DFT results

r2SCAN+rVV10 gives Hf(NMe2)4 adsorbed on bare zinc-blende ZnS(110) (undissociated, 0.82 molecules/nm²) a shortest interfacial Hf-S bond, adsorbate Hf to substrate S of 2.74 Å, a shortest interfacial N-Zn bond, adsorbate N to substrate Zn of 2.07 Å, a largest change in Hf-N bond length on adsorption of 0.139 Å and a largest change in C-N bond length on adsorption of 0.025 Å.